formula, system, method, remark, result
reaction in water with reactants Si(OH)(NH2)2(OSiH3) and H3PO4 and products Si(OH)(NH2)2(OP(O)(OH)2) and SiH3(OH), "undissociated molecules at 1 mol/L in pure water, no explicit solvent", ωB97M-V/SMD//B3LYP-D4, checked against only a few measurements, "Gibbs free energy of reaction at 25 °C -16.9 kJ/mol; reaction energy (electronic, no ZPE or thermal corrections) -26.8 kJ/mol"
the aqueous reaction H2O2 + SiH(GeH3)3 → H2O + SiH(GeH3)2(OGeH3), "undissociated molecules at 1 mol/L in pure water, no explicit solvent", PBE0-D3(BJ)/SMD//B3LYP-D4, checked against only a few measurements, Gibbs free energy of reaction at 25 °C -386.6 kJ/mol
reaction of Cl2 with In(OH)2(PH2)(H2O) in water to give PH2Cl and InCl(OH)2(H2O), "undissociated molecules at 1 mol/L in pure water, no explicit solvent", PBE0-D3(BJ)/SMD//B3LYP-D4, checked against only a few measurements, Gibbs free energy of reaction at 25 °C -245.5 kJ/mol
reaction of HOCl with Ge(OH)2(SiH3)2 in water to give HCl and Ge(OH)2(SiH3)(OSiH3), "undissociated molecules at 1 mol/L in pure water, no explicit solvent", r²SCAN-D4/SMD//B3LYP-D4, checked against only a few measurements, Gibbs free energy of reaction at 25 °C -367.1 kJ/mol
aqueous [Al(OH)3(NH2)]⁻ → [AlCl(OH)3]⁻ conversion by HCl with release of NH3, "undissociated molecules at 1 mol/L in pure water, no explicit solvent", LC-ωPBE-D3(BJ)/SMD//B3LYP-D4, checked against only a few measurements, Gibbs free energy of reaction at 25 °C -127.0 kJ/mol
aqueous reaction H2O2 + H10OSi5 (SMILES O[SiH]1[SiH2][SiH2][SiH2][SiH2]1) → H2O + H10O2Si5 (SMILES O[SiH]1O[SiH2][SiH2][SiH2][SiH2]1), "undissociated molecules at 1 mol/L in pure water, no explicit solvent", LC-ωPBE-D3(BJ)/SMD//B3LYP-D4, checked against only a few measurements, Gibbs free energy of reaction at 25 °C -515.1 kJ/mol
the aqueous reaction H3PO4 + H4O6Si2 (SMILES O[Si]1(O)O[Si](O)(O)O1) → Si(OH)2(OSi(OH)3)(OP(O)(OH)2), "undissociated molecules at 1 mol/L in pure water, no explicit solvent", DLPNO-CCSD(T)/CBS//B3LYP-D4 plus ωB97M-V/SMD solvation, checked against only a few measurements, Gibbs free energy of reaction at 25 °C -82.4 kJ/mol
reaction of Si(CH3)2(OSiH3)2 with HF in water to give SiF(CH3)2(OSiH3) and SiH3(OH), "undissociated molecules at 1 mol/L in pure water, no explicit solvent", PBE0-D3(BJ)/SMD//B3LYP-D4, checked against only a few measurements; the continuum hydrates HF too weakly, Gibbs free energy of reaction at 25 °C -30.7 kJ/mol
process H2O + Si(OH)3(OAl(OH)2(H2O)) → Si(OH)4 + Al(OH)3(H2O) in the aqueous phase, "undissociated molecules at 1 mol/L in pure water, no explicit solvent", PBE0-D3(BJ)/SMD//B3LYP-D4, checked against only a few measurements, Gibbs free energy of reaction at 25 °C 18.4 kJ/mol
reaction of HCl with SiF(NHSiH3)3 in water to give SiFCl(NHSiH3)2 and SiH3(NH2), "undissociated molecules at 1 mol/L in pure water, no explicit solvent", PBE0-D3(BJ)/SMD//B3LYP-D4, checked against only a few measurements, Gibbs free energy of reaction at 25 °C -23.7 kJ/mol
the aqueous reaction Si(CH3)2(OSiH3)2 + H2O → Si(OH)(CH3)2(OSiH3) + SiH3(OH), "undissociated molecules at 1 mol/L in pure water, no explicit solvent", LC-ωPBE-D3(BJ)/SMD//B3LYP-D4, checked against only a few measurements, Gibbs free energy of reaction at 25 °C 10.7 kJ/mol
reaction of H2O2 with Si(OH)3(OSiF3) in water to give SiF3(OOH) and Si(OH)4, "undissociated molecules at 1 mol/L in pure water, no explicit solvent", PBE0-D3(BJ)/SMD//B3LYP-D4, checked against only a few measurements, Gibbs free energy of reaction at 25 °C 42.5 kJ/mol
the aqueous reaction CH3C(O)OOH + GeH(SiH3)3 → CH3COOH + GeH(SiH3)2(OSiH3), "undissociated molecules at 1 mol/L in pure water, no explicit solvent", ωB97M-V/SMD//B3LYP-D4, checked against only a few measurements, "Gibbs free energy of reaction at 25 °C -414.0 kJ/mol; reaction energy (electronic, no ZPE or thermal corrections) -417.8 kJ/mol"
reaction of CH3C(O)OOH with GeHF2(SiH3) in water to give CH3COOH and GeF2(OH)(SiH3), "undissociated molecules at 1 mol/L in pure water, no explicit solvent", ωB97M-V/C-PCM//B3LYP-D4, checked against only a few measurements, Gibbs free energy of reaction at 25 °C -380.6 kJ/mol
reaction of HCl with SiF2(OSiH3)2 in water to give SiF2Cl(OSiH3) and SiH3(OH), "undissociated molecules at 1 mol/L in pure water, no explicit solvent", r²SCAN-D4/SMD//B3LYP-D4, checked against only a few measurements, Gibbs free energy of reaction at 25 °C 28.9 kJ/mol
the aqueous reaction NH2OH + Si(OH)3(OSiF3) → SiF3(ONH2) + Si(OH)4, "undissociated molecules at 1 mol/L in pure water, no explicit solvent", ωB97M-V/C-PCM//B3LYP-D4, checked against only a few measurements, Gibbs free energy of reaction at 25 °C 21.2 kJ/mol
HCl + Zn(OH)(OZn(OH)(H2O)2)(H2O)2 → ZnCl(OH)(H2O)2 + Zn(OH)2(H2O)2 in aqueous solution, "undissociated molecules at 1 mol/L in pure water, no explicit solvent", ωB97M-V/C-PCM//B3LYP-D4, checked against only a few measurements, Gibbs free energy of reaction at 25 °C -33.4 kJ/mol
reaction of H2O2 with GeH(OH)(SiH3)2 in water to give H2O and Ge(OH)2(SiH3)2, "undissociated molecules at 1 mol/L in pure water, no explicit solvent", DLPNO-CCSD(T)/CBS//B3LYP-D4 plus ωB97M-V/SMD solvation, checked against only a few measurements, Gibbs free energy of reaction at 25 °C -382.7 kJ/mol
the aqueous reaction HF + SiHF2(SiH3) → SiHF3 + SiH4, "undissociated molecules at 1 mol/L in pure water, no explicit solvent", r²SCAN-D4/SMD//B3LYP-D4, checked against only a few measurements; the continuum hydrates HF too weakly, Gibbs free energy of reaction at 25 °C -154.7 kJ/mol
reaction of HCl with Ge(OH)3(OGeF3) in water to give GeF3Cl and Ge(OH)4, "undissociated molecules at 1 mol/L in pure water, no explicit solvent", r²SCAN-D4/SMD//B3LYP-D4, checked against only a few measurements, Gibbs free energy of reaction at 25 °C -22.2 kJ/mol
reaction of H2O2 with GeHF2(GeH3) in water to give H2O and GeF2(OH)(GeH3), "undissociated molecules at 1 mol/L in pure water, no explicit solvent", ωB97M-V/SMD//B3LYP-D4, checked against only a few measurements, "Gibbs free energy of reaction at 25 °C -386.0 kJ/mol; reaction energy (electronic, no ZPE or thermal corrections) -400.5 kJ/mol"
aqueous reaction H2O + Sc(OH)2(OSc(OH)2(H2O))(H2O) → Sc(OH)3(H2O) + Sc(OH)3(H2O), "undissociated molecules at 1 mol/L in pure water, no explicit solvent", ωB97M-V/C-PCM//B3LYP-D4, checked against only a few measurements, Gibbs free energy of reaction at 25 °C 41.1 kJ/mol
the aqueous reaction H2O2 + Ge(OH)3(OSiH3) → Ge(OH)3(OOH) + SiH3(OH), "undissociated molecules at 1 mol/L in pure water, no explicit solvent", PBE0-D3(BJ)/SMD//B3LYP-D4, checked against only a few measurements, Gibbs free energy of reaction at 25 °C 22.5 kJ/mol
reaction of H2O with GeF3(GeH3) in water to give GeH4 and GeF3(OH), "undissociated molecules at 1 mol/L in pure water, no explicit solvent", r²SCAN-D4/SMD//B3LYP-D4, checked against only a few measurements, Gibbs free energy of reaction at 25 °C 23.6 kJ/mol
reaction of HF with Ge(SiH3)(OSiH3)3 in water to give GeF(OSiH3)3 and SiH4, "undissociated molecules at 1 mol/L in pure water, no explicit solvent", PBE0-D3(BJ)/SMD//B3LYP-D4, checked against only a few measurements; the continuum hydrates HF too weakly, Gibbs free energy of reaction at 25 °C -23.5 kJ/mol
the aqueous reaction HF + B(NH2)2(NHB(OH)2) → B(NH2)3 + BF(OH)2, "undissociated molecules at 1 mol/L in pure water, no explicit solvent", r²SCAN-D4/SMD//B3LYP-D4, "ωB97M-V favors borates' fluorination far too much, to judge by measurements; the continuum hydrates HF too weakly", Gibbs free energy of reaction at 25 °C -54.0 kJ/mol
reaction of Si(OH)3(CH2CH3) with HF in water to give CH3(CH3) and SiF(OH)3, "undissociated molecules at 1 mol/L in pure water, no explicit solvent", PBE0-D3(BJ)/SMD//B3LYP-D4, checked against only a few measurements; the continuum hydrates HF too weakly, Gibbs free energy of reaction at 25 °C -134.4 kJ/mol
the aqueous reaction H2O + Y(OH)2(OSi(OH)3)(H2O) → Si(OH)4 + Y(OH)3(H2O), "undissociated molecules at 1 mol/L in pure water, no explicit solvent", r²SCAN-D4/SMD//B3LYP-D4, checked against only a few measurements, Gibbs free energy of reaction at 25 °C 26.9 kJ/mol
the aqueous reaction H8F2O5Si5 (SMILES F[Si]1(F)O[SiH2]O[SiH2]O[SiH2]O[SiH2]O1) + H2O → SiF2(OH)(OSiH2OSiH2OSiH2OSiH2OH), "undissociated molecules at 1 mol/L in pure water, no explicit solvent", PBE0-D3(BJ)/SMD//B3LYP-D4, checked against only a few measurements, Gibbs free energy of reaction at 25 °C 21.4 kJ/mol
reaction of Si(OH)2(CH3)(OSiH3) with H2O in water to give CH4 and Si(OH)3(OSiH3), "undissociated molecules at 1 mol/L in pure water, no explicit solvent", ωB97M-V/C-PCM//B3LYP-D4, checked against only a few measurements, Gibbs free energy of reaction at 25 °C -107.3 kJ/mol
reaction in water with reactants H3PO4 and SiF(OH)(OSiH3)2 and products SiF(OH)(OSiH3)(OP(O)(OH)2) and SiH3(OH), "undissociated molecules at 1 mol/L in pure water, no explicit solvent", PBE0-D3(BJ)/SMD//B3LYP-D4, checked against only a few measurements, Gibbs free energy of reaction at 25 °C 15.1 kJ/mol
aqueous reaction H2O + H6O5Si3 (SMILES O[Si]1(O)O[SiH2]O[SiH2]O1) → Si(OH)3(OSiH2OSiH2OH), "undissociated molecules at 1 mol/L in pure water, no explicit solvent", ωB97M-V/SMD//B3LYP-D4, checked against only a few measurements, "Gibbs free energy of reaction at 25 °C 13.3 kJ/mol; reaction energy (electronic, no ZPE or thermal corrections) -15.0 kJ/mol"